Computed values

BiIn2Se [No. 166] was studied in r2SCAN, where its bulk modulus B_0 equals 51 GPa. Zn4S2SeTe [No. 121] was studied in r2SCAN, where its hole effective mass (harmonic mean over directions) equals 0.320 m_e.